Simulation summary

At the DFT-r2SCAN level, Ca3Ru2Ga9 (Immm, #71) shows an absorptive part of the interband relative permittivity at 0.5 eV of 61, an absorptive part of the interband relative permittivity at 0.75 eV of 48, an absorptive part of the interband relative permittivity at 1 eV of 34, an absorptive part of the interband relative permittivity at 1.25 eV of 26, an absorptive part of the interband relative permittivity at 1.5 eV of 17 and an absorptive part of the interband relative permittivity at 2 eV of 20.
According to DFT-r2SCAN, NbNiP (Pnma, #62) has an absorptive part of the interband relative permittivity at 3 eV of 17 and an absorptive part of the interband relative permittivity at 5 eV of 9.6.